Formula	Symmetry	Method	net magnetization [Bohr magnetons per atom]
K2MgMnF6	P4/mmm	r2SCAN+U	0.00